[DFT-r2SCAN] substitutional N at the O site in amorphous InGaZnO4, at an O site originally bonded to Ga at 1.92 Å, Zn at 2.00 Å, Ga at 2.11 Å, In at 2.25 Å (remark: a learned potential made the glass; not checked against measurements, and a related check on crystals missed; the RPA puts such levels lower in energy; one site in one model): transition level below conduction band (+1/-1) = 0.82 eV